Crystal, Space group, Functional, Remark, Site-resolved spin magnetic moment of Mo [μB]
Mo2N, I41/amd, vdW-DF3-opt2, -, 0.00
monoclinic MoF5 (molybdenum pentafluoride), C2/m, PBEsol, it relaxed far from the starting structure, 0.41
red bronze KMo3O9, C2/m, vdW-DF-cx, -, 0.00
orthorhombic MoI2 (molybdenum diiodide), Cmce, vdW-DF3-opt2, -, 0.00
cubic GaMo4S8, -, r²SCAN, -, 0.17
monoclinic Mo2S3 (dimolybdenum trisulfide), P2_1/m, revPBE+D3, -, 0.00
monoclinic molybdenum dioxide, -, r2SCAN0, -, 0.70
Mo5Ge3, P63/mcm, PBE+D3, -, 0.00
MoBr3, Pmmn, PBE+U, -, 2.35